With DFT-PBEsol, we obtain for orthorhombic GaLaO3 (Imma, No. 74) (under biaxial strain of +0.75% in the (010) plane) a distance from lanthanum to the furthest atom in its first coordination sphere of 2.500 Å and a strain along the (010) plane normal of -0.685 %.

With DFT-PBEsol, we obtain for orthorhombic Co3La2 (Cmce, No. 64) (under biaxial strain of -2% in the (001) plane) a distance from lanthanum to the furthest atom in its first coordination sphere of 3.573 Å and a strain along the (001) plane normal of 3.194 %.

Calculations on monoclinic F3La2Lu2N3 (Pm, No. 6) (under biaxial strain of -1% in the (001) plane) with DFT-r2SCAN yield a distance from lanthanum to the furthest atom in its first coordination sphere of 2.748 Å and a strain along the (001) plane normal of 1.040 %.

Calculations on orthorhombic LaSi2Ti (Pmn21, No. 31) (under biaxial strain of +1% in the (001) plane) with DFT-PBE yield a distance from lanthanum to the furthest atom in its first coordination sphere of 3.221 Å and a strain along the (001) plane normal of -0.614 %.

With DFT-PBEsol, we obtain for orthorhombic Ca3La3Sn2 (Pmmm, No. 47) (under biaxial strain of -4.5% in the (001) plane) a distance from lanthanum to the furthest atom in its first coordination sphere of 3.568 Å and a strain along the (001) plane normal of 3.216 %.

With DFT-r2SCAN, we obtain for orthorhombic LaZn2 (Imma, No. 74) (under biaxial strain of -0.8% in the (001) plane) a distance from lanthanum to the furthest atom in its first coordination sphere of 3.901 Å and a strain along the (001) plane normal of 1.299 %.

With DFT-PBE, we obtain for LiLaPbP2 (Pmmm) (+0.75% uniaxial strain along [100]) a distance from lanthanum to the furthest atom in its first coordination sphere of 3.138 Å and an average strain perpendicular to the loading direction of -0.121 %.

Calculations on monoclinic La4O9Y2 (C2/m, No. 12) (under biaxial strain of +2% in the (001) plane) with DFT-PBE yield a distance from lanthanum to the furthest atom in its first coordination sphere of 2.766 Å and a strain along the (001) plane normal of -2.728 %.

Calculations on La2V2O9 (C2/m) (at 10 GPa) with DFT-PBEsol yield a distance from lanthanum to the furthest atom in its first coordination sphere of 2.603 Å and a volume strain ε_V of -6.670 %.

Calculations on orthorhombic Ga2LaNi (Cmmm, No. 65) (pressurized to 6 GPa) with DFT-r2SCAN yield a distance from lanthanum to the furthest atom in its first coordination sphere of 3.304 Å and a volume strain ε_V of -5.686 %.

Calculations on orthorhombic CuLaO3Rb (Imm2, No. 44) (pressurized to 8 GPa) with DFT-PBEsol yield a distance from lanthanum to the furthest atom in its first coordination sphere of 2.652 Å and a volume strain ε_V of -6.762 %.

With DFT-r2SCAN, we obtain for monoclinic Br4Cl2LaSc (Pm, No. 6) (+1.5% axial strain in the [001] direction) a distance from lanthanum to the furthest atom in its first coordination sphere of 3.592 Å and an average strain perpendicular to the loading direction of -0.332 %.

Calculations on La2AlLuO6 (Pm) (-0.8% biaxial strain in the (001) plane) with DFT-PBE yield a distance from lanthanum to the furthest atom in its first coordination sphere of 2.587 Å and a strain along the (001) plane normal of 1.466 %.

With DFT-PBE, we obtain for orthorhombic F3La (Pnma, No. 62) (-1% axial strain in the [100] direction) a distance from lanthanum to the furthest atom in its first coordination sphere of 2.584 Å and an average strain perpendicular to the loading direction of 0.450 %.

With DFT-r2SCAN, we obtain for orthorhombic B6La3Ru8 (Fmmm, No. 69) a distance from lanthanum to the furthest atom in its first coordination sphere of 3.686 Å.